Calculated properties

FeAuSb4 (P21/c), (010) surface, 12.8 Å film; DFT-LDA (remark: doubtful); workfunction: 4.42 eV
RuCoGa2 (Fm-3m), (110) surface, 4.1 Å film; r2SCAN meta-GGA; density of states within about 0.2 eV of the Fermi energy: 0.570 states/eV per atom; spin polarization P close to the Fermi level: -31.40 %; maximum atom-resolved spin moment: 1.846 Bohr magnetons
Ti3W3Al2 (R32), (10-10) facet, film thickness 10.2 Å; GGA-PBEsol; density of states within about 0.2 eV of the Fermi energy: 1.018 states/eV per atom
cadmium metagermanate perovskite, (001) facet, film thickness 10.5 Å; r2SCAN meta-GGA; valence band maximum below the vacuum level: 6.85 eV
SnGe4S2Se3 (R3m), (11-20) facet, film thickness 3.9 Å; DFT-LDA (remark: doubtful: it includes the strain energy of another functional's geometry); E_surf: 0.34 J m-2
Pd6NiCu (P4/mmm), iron-for-nickel substitution, 1/4 substitution; SOGGA11 (remark: doubtful: it includes the strain energy of another functional's geometry); ΔE_sub: -0.64 eV
Ir7Ni (Fm-3m); PBEsol+DMFT; long-time d-shell moment in the paramagnet (maximum over sites): 0.319 Bohr magnetons; largest instantaneous d-electron local moment: 1.036 Bohr magnetons
MnAl5 (P-62m), (10-10) facet, film thickness 8.1 Å; DFT-LDA; theoretical band gap: 0.00 eV
MgBe2P2 (P-3m1), (11-20) surface, 10.9 Å film; LAK; theoretical band gap: 1.45 eV
Pd6Ag7Hg (C2); GGA-PBEsol; formation energy from the elements: -0.06 eV atom⁻¹
InNiGe (F-43m); r²SCAN+rVV10; density of states within about 0.4 eV of the Fermi energy: 0.363 states/eV per atom
La8SnSb3Te4 (R-3m), neutral boron interstitial defect, 32-site supercell, all Δμ = 0 relative to the elemental phases; GGA-PBEsol; defect formation enthalpy ΔHf: 2.02 eV